Calculated properties

Q: What does PW91 give for the PtPdGeSi(100) surface (space group #31) (5.3 Å film)?
A: The mean density of states in a window of roughly ±0.2 eV centred on E_F is 0.457 states/eV per atom.

Q: What does DFT (PBEsol) give for the Sn(001) surface (space group #64) (12.9 Å film) (remark: doubtful)?
A: The mean density of states in a window of roughly ±0.2 eV centred on E_F is 0.611 states/eV per atom.

Q: What does r2SCAN meta-GGA give for the (111) surface of CuAu3 (space group Pm-3m) (4.6 Å film) (remark: doubtful)?
A: The mean density of states in a window of roughly ±0.2 eV centred on E_F is 0.218 states/eV per atom.

Task: estimate the DFT-LDA result for a film with its surfaces parallel to the (001) planes of ScS (about 8 Å thick, with Y for the outermost Sc) (remark: doubtful).
Answer: mean density of states in a window of roughly ±0.2 eV centred on E_F 0.322 states/eV per atom

Task: estimate the DFT (PBEsol) result for the beta-NiAl(110) surface (8.1 Å film).
Answer: mean density of states in a window of roughly ±0.2 eV centred on E_F 0.492 states/eV per atom

Q: What does DFT (PBE) give for the ordered Ga0.5Al0.5Sb(010) surface (space group #8) (11.2 Å film)?
A: The mean density of states in a window of roughly ±0.2 eV centred on E_F is 0.297 states/eV per atom.

Q: What does DFT (PBEsol) give for ordered Zr0.5Ti0.5Si2 (space group #22)?
A: The mean density of states in a window of roughly ±0.2 eV centred on E_F is 0.350 states/eV per atom.

Task: estimate the DFT-LDA result for the KCoMnAs2(100) surface (space group #119) (7.6 Å film).
Answer: mean density of states in a window of roughly ±0.2 eV centred on E_F 0.472 states/eV per atom, spin polarization near the Fermi level -1.70 % and largest atomic spin magnetic moment 2.997 μB

Task: estimate the DFT (PBE) result for the (110) surface of WGeSi (space group I4mm) (9.2 Å film).
Answer: mean density of states in a window of roughly ±0.2 eV centred on E_F 0.571 states/eV per atom

Q: What does DFT-LDA give for a sheet of NbS2 (space group P63/mmc) (3 layers)?
A: The mean density of states in a window of roughly ±0.2 eV centred on E_F is 0.835 states/eV per atom.

Task: estimate the PBEsol+SOC result for a (001) film of HfNi (about 8 Å thick).
Answer: mean density of states in a window of roughly ±0.2 eV centred on E_F 0.847 states/eV per atom

Task: estimate the DFT-LDA result for the ThPd2Si2(100) surface (space group #139) (4.2 Å film).
Answer: mean density of states in a window of roughly ±0.2 eV centred on E_F 0.611 states/eV per atom

Task: estimate the optB88-vdW result for the Ta3Ge4Si2(001) surface (space group #5) (6.7 Å film).
Answer: mean density of states in a window of roughly ±0.2 eV centred on E_F 0.897 states/eV per atom

Q: What does DFT (PBEsol) give for the CuAuTe(010) surface (space group #63) (8.9 Å film)?
A: The mean density of states in a window of roughly ±0.2 eV centred on E_F is 0.348 states/eV per atom.

Task: estimate the DFT (PBEsol) result for the PdNiSi2(010) surface (space group #26) (11.7 Å film).
Answer: mean density of states in a window of roughly ±0.2 eV centred on E_F 0.476 states/eV per atom

Task: estimate the DFT-LDA result for the YSc2N3(10-10) surface (space group #164) (5.6 Å film).
Answer: mean density of states in a window of roughly ±0.2 eV centred on E_F 0.434 states/eV per atom

Q: What does DFT (PBE) give for the rutile WO2(100) surface (space group #136) (15.0 Å film)?
A: The mean density of states in a window of roughly ±0.2 eV centred on E_F is 0.255 states/eV per atom.

Q: What does r2SCAN meta-GGA give for the TiGeSi(010) surface (space group #14) (4.9 Å film)?
A: The mean density of states in a window of roughly ±0.2 eV centred on E_F is 0.578 states/eV per atom.

Q: What does DFT-LDA give for the Mo2CSi(100) surface (space group #31) (7.5 Å film)?
A: The mean density of states in a window of roughly ±0.2 eV centred on E_F is 0.766 states/eV per atom.

Task: estimate the RPBE result for LiB2C4 (space group #38).
Answer: mean density of states in a window of roughly ±0.2 eV centred on E_F 0.221 states/eV per atom

Task: estimate the DFT-LDA result for the FeCo2(0001) surface (space group #164) (18.5 Å film).
Answer: mean density of states in a window of roughly ±0.2 eV centred on E_F 1.415 states/eV per atom, spin polarization near the Fermi level -48.85 % and largest atomic spin magnetic moment 2.290 μB

Q: What does DFT (PBE) give for Si3CGe2 (space group P3m1)?
A: The mean density of states in a window of roughly ±0.2 eV centred on E_F is 0.129 states/eV per atom.

Q: What does DFT (PBE) give for the CoNiB2(010) surface (space group #38) (4.3 Å film)?
A: The mean density of states in a window of roughly ±0.2 eV centred on E_F is 0.616 states/eV per atom.

Q: What does PBE+rVV10L give for a sheet of 1T-Nb2CS2 (space group P-3m1) (3 layers)?
A: The mean density of states in a window of roughly ±0.2 eV centred on E_F is 0.279 states/eV per atom.

Task: estimate the DFT (PBEsol) result for the TiNiCu(110) surface (space group #107) (4.4 Å film).
Answer: mean density of states in a window of roughly ±0.2 eV centred on E_F 0.909 states/eV per atom

Task: estimate the rev-vdW-DF2 result for the Hf2TiCN2(11-20) surface (space group #156) (9.5 Å film).
Answer: mean density of states in a window of roughly ±0.2 eV centred on E_F 0.391 states/eV per atom

Task: estimate the DFT-LDA result for the NbPt2(001) surface (space group #71) (8.5 Å film).
Answer: mean density of states in a window of roughly ±0.2 eV centred on E_F 1.092 states/eV per atom

Task: estimate the DFT (PBEsol) result for the W2MoSi6(001) surface (space group #69) (20.4 Å film).
Answer: mean density of states in a window of roughly ±0.2 eV centred on E_F 0.306 states/eV per atom

Task: estimate the DFT (PBE) result for the TiTaAl4(010) surface (space group #38) (7.9 Å film).
Answer: mean density of states in a window of roughly ±0.2 eV centred on E_F 0.517 states/eV per atom

Task: estimate the DFT (PBEsol) result for the Mn2CoNi(110) surface (space group #123) (8.1 Å film) (remark: doubtful).
Answer: mean density of states in a window of roughly ±0.2 eV centred on E_F 1.139 states/eV per atom

Task: estimate the RPBE result for the MoSi2-type Ti2Zn(110) surface (6.4 Å film).
Answer: mean density of states in a window of roughly ±0.2 eV centred on E_F 1.562 states/eV per atom

Task: estimate the DFT (PBE) result for the CoNiGe2(010) surface (space group #31) (21.3 Å film).
Answer: mean density of states in a window of roughly ±0.2 eV centred on E_F 0.618 states/eV per atom